Simulation summary

formula  space group  system  theory  remark  result  observed
Ag$_{2}$Ga$_{2}$Se$_{3}$S  C2  -  DFT (r2SCAN)  -  single-crystal elastic constant C44 25.0 GPa; single-crystal elastic constant C55 14.3 GPa; single-crystal elastic constant C66 27.4 GPa; single-crystal elastic constant C15 -11.1 GPa; single-crystal elastic constant C25 -1.1 GPa; single-crystal elastic constant C35 -1.9 GPa  -
Na3Al(HPO4)(PO4)(OH)  C2/m  -  DFT (r2SCAN)  -  highest longitudinal-optic (LO) polar mode frequency 3777 1/cm  -
brannerite-type cadmium metavanadate  C2/m  -  DFT (r2SCAN)  -  ΔE$_{hull}$ 0.0 meV per atom; cohesive energy 5.35 eV atom⁻¹; density 4.80 g/cm3  density = 4280 kg/m³, or 4.28 g/cm³
Ba$_{4}$Ir$_{3}$TaO$_{12}$  R$\bar{3}$m  at a temperature of 600 K  DFT (r2SCAN)  -  frequency below which phonons contribute 50% of κ$_{L}$ 59 1/cm; frequency below which phonons contribute 90% of κ$_{L}$ 266 1/cm  -
AgCuCr$_{2}$O$_{4}$  P$\bar{6}$m2  -  r2SCAN+U and HSE06  -  highest longitudinal-optic (LO) polar mode frequency 758 1/cm  -
BaGaGeH  P3m1  -  DFT (r2SCAN)  -  first moment of the normalized barium partial phonon density of states 89 1/cm; first moment of the normalized gallium partial phonon density of states 154 1/cm; first moment of the normalized germanium partial phonon density of states 147 1/cm; first moment of the normalized hydrogen partial phonon density of states 996 1/cm  -
cotunnite-type lead bromide  Pnma  holes  HSE06 + spin-orbit coupling  -  (S²σ/τ)_max at room temperature 23 ×10¹⁰ W/(m K² s); (S²σ/τ)_max at T = 600 K 34 ×10¹⁰ W/(m K² s); (S²σ/τ)_max at T = 900 K 38 ×10¹⁰ W/(m K² s)  -
Ba$_{3}$SrRhO$_{6}$  R$\bar{3}$c  -  DFT (r2SCAN)  -  average phonon frequency 250 1/cm; first-moment Debye temperature 480 K; largest phonon DOS gap 24 1/cm; energy of zero-point lattice vibrations 46.5 meV per atom; specific isochoric heat capacity c$_{v}$ at T = 298 K 0.340 J/g·K  -
Hf3ZrO8  P1  -  DFT (r2SCAN)  -  temperature derivative of the conduction band minimum energy at room temperature without thermal expansion -0.28 meV/K; zero-point renormalization of the conduction band minimum at fixed lattice parameters -253 meV; CB edge energy shift ΔE$_{c}$ at room temperature excluding lattice expansion -293 meV  -
Bi$_{2}$MgO$_{4}$  C2/m  -  DFT (r2SCAN)  -  percent a-axis strain at 1% volumetric strain 0.37; Δb/b (%) per 1% ΔV/V 0.17; percent c-axis strain at 1% volumetric strain 0.37  -
NaBe4SbO7  P63mc  -  DFT (r2SCAN)  -  largest longitudinal piezoelectric stress constant 0.26 C/m2; maximum longitudinal piezoelectric strain coefficient 0.9 pC/N; maximum shear piezoelectric response d$_{shear}$ 1.3 pC/N; absolute value of the hydrostatic piezoelectric charge coefficient 0.0 pC/N; maximum longitudinal piezoelectric voltage coefficient 10.4 mV m/N; maximum k_t² 0.2 %  -
lithium thiophosphate (Li$_{3}$PS$_{4}$)  Pmn2$_{1}$  -  DFT (r2SCAN)  -  ΔE$_{hull}$ 0.0 meV per atom; cohesive energy 3.57 eV atom⁻¹; density 1.90 g/cm3  -
BiOS  I4/mmm  holes  HSE06 + spin-orbit coupling  -  Seebeck coefficient α for a doping density of 1e+18/cm³ at 600 K 733 μV/K; Seebeck coefficient α for a doping density of 1e+19/cm³ at 600 K 536 μV/K; Seebeck coefficient α for a doping density of 1e+20/cm³ at 600 K 338 μV/K; Seebeck coefficient α for a doping density of 1e+21/cm³ at 600 K 142 μV/K  -
tetragonal bismuth titanate  -  electrons  HSE06 + spin-orbit coupling  -  (S²σ/τ)_max at room temperature 4.7 ×10¹⁰ W/(m K² s); (S²σ/τ)_max at T = 600 K 13 ×10¹⁰ W/(m K² s); (S²σ/τ)_max at T = 900 K 23 ×10¹⁰ W/(m K² s)  -
1T-niobium diselenide  P$\bar{3}$m1  -  r2SCAN+rVV10  -  rate of change of the top mode's frequency with pressure 3.0 cm-1/GPa; mode Grüneisen parameter γ(ω$_{max}$) 0.36; lowest mode gamma of vibrations at 50 cm-1 or higher 0.36; B$_{0}$ 37 GPa  NbSe2 (P63/mmc): bulk modulus = 41 GPa
Y2Ag2Te3Se  Cm  -  r2SCAN + spin-orbit coupling  The undoped crystal's own electrons and holes change the coefficient by 10 μV/K or more up to 10¹⁸ per cm³ at 900 K, and the second set's often at heavier doping and lower temperature too. Those values hang on the gap, and on giving electrons and holes the same relaxation time. r2SCAN usually makes a gap too narrow. HSE06 gives these bands a gap of 1.23 eV  intrinsic thermopower along the most conductive direction at 600 K -126 μV/K; intrinsic thermopower along the most conductive direction at 900 K -140 μV/K; S (undoped, second-best conducting axis, 600 K) 164 μV/K; S (undoped, second-best conducting axis, 900 K) 111 μV/K; Seebeck coefficient α without doping (third most conductive axis, T = 600 K) 625 μV/K; Seebeck coefficient α without doping (third most conductive axis, T = 900 K) 430 μV/K  -